formula	symmetry	method	remark	E$_{f}$ [eV atom⁻¹]
HfSe$_{4}$Sn	P$\bar{3}$m1	r²SCAN+D3(BJ)-ATM	doubtful: it includes the strain energy of another functional's geometry	-0.99